Computed values

Formula & Case & Theory & Total Hirshfeld charge on the first reactant's atoms [e] & Net spin population on the first reactant's atoms \\
\hline
the reactant complex of the gas-phase protolysis ReCl5 + CH3CH(CH3)OH → Re(CH3CH(CH3)O)Cl4 + HCl & triplet & ωB97X-V & -0.26 & 1.98 \\